Formula	Space group	Theory	Result
Sc4Zr2N3S3	C2/c	r²SCAN	resistivity–mean free path product along the worst axis 123 ×10⁻¹⁶ Ω m²
Sr4Ru4O11	Pm	r²SCAN	resistivity–mean free path product along the worst axis 38.6 ×10⁻¹⁶ Ω m²; spin polarisation of the current -75 %
Ag(AsF6)F	Pnma	r²SCAN	average Bader volume per Ag atom 14.8 Å³; average Bader volume per As atom 5.0 Å³; average Bader volume per F atom 14.9 Å³
KAgScTe3	P2_1/m	r²SCAN+rVV10	average Bader volume per K atom 22.1 Å³; average Bader volume per Ag atom 21.1 Å³; average Bader volume per Sc atom 11.7 Å³; average Bader volume per Te atom 43.4 Å³
La4TaN5	I4	r²SCAN	elastic stiffness constant C11 240 GPa; elastic stiffness constant C12 89.6 GPa; elastic stiffness constant C13 75.0 GPa; elastic stiffness constant C33 168 GPa; elastic stiffness constant C44 63.3 GPa; elastic stiffness constant C66 86.6 GPa
Cs3Sn2Br3Cl4	Immm	r²SCAN+rVV10	splitting of the top two valence bands 0.51 eV
orthorhombic magnesium germanium nitride	Pna2_1	r²SCAN	elastic stiffness constant C44 99.3 GPa; elastic stiffness constant C55 77.6 GPa; elastic stiffness constant C66 106 GPa
YFe5B2	Immm	r²SCAN	real part of the relative permittivity at 633 nm -0.59; Im(ε) at 633 nm 23